With r²SCAN+rVV10, we obtain for diyttrium carbide (P-3m1, trigonal) a shear modulus of 25.4 GPa, a Young's modulus of 67.1 GPa, a Poisson ratio of 0.32, a density of 4.52 g/cm³, a hydrostatic bulk modulus of 61.9 GPa and a universal anisotropy index of 5.0.